Simulation summary

tetragonal LiSbS₂ (P4/mmm, tetragonal) | WC | formation enthalpy -0.7 eV atom⁻¹